{"formula": "tetragonal Ge2 Nb1 Sc2 Ta1", "sg": "No. 115", "case": "(001) facet, 14.7 Å film", "xc": "v2-sregTM", "workfunction [eV]": 2.71}
{"formula": "rhombohedral Co2 Ni5 Pd1", "sg": "No. 160", "case": "(11-20) facet, 3.8 Å film", "xc": "DFT-PBEsol", "workfunction [eV]": 4.61}
{"formula": "hexagonal Cu1 P1 Y1", "sg": "No. 187", "case": "(11-20) facet, 5.8 Å film", "xc": "DFT-r2SCAN", "workfunction [eV]": 3.78}
{"formula": "hexagonal Cu1 Ge1 U1", "sg": "No. 187", "case": "(11-20) facet, 10.2 Å film", "xc": "optPBE-vdW", "workfunction [eV]": 4.05}
{"formula": "tetragonal Ca3 Mg4 Sc1", "sg": "No. 123", "case": "(110) facet, 10.7 Å film", "xc": "MS-B86bl", "workfunction [eV]": 3.12}
{"formula": "tetragonal Bi2 Ca1 Rh1", "sg": "No. 129", "case": "(100) facet, 6.8 Å film", "xc": "DFT-HSE06", "workfunction [eV]": 3.70}
{"formula": "orthorhombic As1 Nb1 P2 Ta2", "sg": "No. 38", "case": "(010) facet, 14.9 Å film", "xc": "r2SCAN+D3(BJ)-ATM", "workfunction [eV]": 4.27}
{"formula": "BaYPt2P2", "sg": "P-3m1", "case": "(11-20) surface, 8.2 Å film", "xc": "WC", "workfunction [eV]": 3.28}
{"formula": "Ta7Mo", "case": "(100) film, about 9 Å thick ({110} on the underlying cubic axes)", "xc": "DFT-r2SCAN", "workfunction [eV]": 4.88}
{"formula": "hexagonal Ag1 Ca3 Ga3 Sn2", "sg": "No. 189", "case": "(10-10) facet, 12.5 Å film", "xc": "DFT-r2SCAN", "workfunction [eV]": 3.20}
{"formula": "triclinic Au2 Bi2 Ge1", "sg": "No. 2", "case": "(110) facet, 7.7 Å film", "xc": "DFT-PBEsol", "workfunction [eV]": 4.01}
{"formula": "EuHg", "sg": "Pm-3m", "case": "(110) surface, 8.1 Å film", "xc": "DFT-HSE06", "workfunction [eV]": 2.84}
{"formula": "tetragonal C1 N4 Sc5", "sg": "No. 87", "case": "(001) facet, 4.5 Å film", "xc": "DFT-HSE06", "workfunction [eV]": 4.18}
{"formula": "ZrNb4Mn5", "sg": "P4/mmm", "case": "(110) surface, 6.5 Å film", "xc": "DFT-r2SCAN", "remark": "doubtful", "workfunction [eV]": 4.34}
{"formula": "tetragonal Co1 Cu1 Ni1 Ti1", "sg": "No. 99", "case": "(110) facet, 4.2 Å film", "xc": "mBEEF", "remark": "doubtful", "workfunction [eV]": 4.33}
{"formula": "rhombohedral Al1 Pt1 Y4 Zn2", "sg": "No. 166", "case": "(11-20) facet, 9.9 Å film", "xc": "DFT-HSE06", "workfunction [eV]": 3.41}